* lone scandium atom on a free-standing one-layer 1T-ZrS2 membrane with one missing S atom in the top face: RPBE on r2SCAN+rVV10 geometries (remark: the same calculation in r2SCAN+rVV10 missed its lab check) E_bind at the most favourable binding site, free-atom reference, positive when bound 4.45 eV, ΔE_min (ref. adatom on pristine sheet) -0.04 eV